When In3Mg2N2 (space group I4/mmm) is calculated with r²SCAN+rVV10, the average volume per atom is 19.5 A^3/atom.
When AuCl (space group I4_1/amd) is calculated with AMSET in r²SCAN with spin-orbit coupling, the electron mobility at 300 K (AMSET) is 559 cm2/V·s, the maximum n-type power factor at 300 K (AMSET) is 8.2 μW/(cm K²) and the n-type Seebeck coefficient S (10¹⁹ cm⁻³, 300 K, AMSET) is -143 uV/K.
We ran Boltzmann equation in PET-MAD, on a structure that the potential relaxed and DFT didn't on AgGe4K3 (space group Pmmn) (temperature: 300) and found that its directionally averaged lattice contribution to the thermal conductivity at 300 K (MLFF + BTE) is 0.76 W/(m K), its highest principal lattice thermal conductivity at 300 K from the Peierls–Boltzmann equation with a machine-learned force field is 1.03 W/(m K), its lowest directional lattice thermal conductivity at 300 K from the Boltzmann transport equation with a machine-learning interatomic potential is 0.62 W/(m K), its max/min LTC anisotropy at 300 K (MLIP-BTE) is 1.65, its mean phonon thermal conductivity κph at 300 K for isotopically pure material (Boltzmann transport, machine-learned force field) is 0.76 W/(m K) and its mean relative phonon linewidth at 300 K (BTE, machine-learning potential) is 4.6 %.
When Rb5K7Se6 (space group Amm2) is calculated with r²SCAN+rVV10, the ΔEf is -1.24 eV/atom.